DFT results

compound  space group  theory  long-time d-shell moment in the paramagnet (maximum over sites) [μ_B]  maximum equal-time d-shell moment [μ_B]
KVS₂O₈  R-3, #148  PBEsol+DMFT  1.965  2.148